Calculated properties

crystal, space group, case, theory, result, experiment
Cs2Ag2ZnHgSe4, C222, -, hybrid DFT (HSE06), volume per atom 28.8 Å^3/atom, -
rhombohedral bismuth ferrite, -, (10-10)-plane biaxial strain: +2%, DFT (PBEsol), largest atomic spin magnetic moment 3.535 μ_B; strain energy Es 3.619 meV per atom; half-trace of the in-plane stress tensor (compression negative) 2.317 GPa, unstrained BiFeO3 (R3c): ordered moment 3.75 μB (for Fe)
ZnAl2SiN4, Pm, -, GW (G₀W₀@r²SCAN), calculated Eg^dir 4.360 eV, -
CdNbAu2, P4/mmm, -, r²SCAN+rVV10, E_form -0.19 eV/atom, -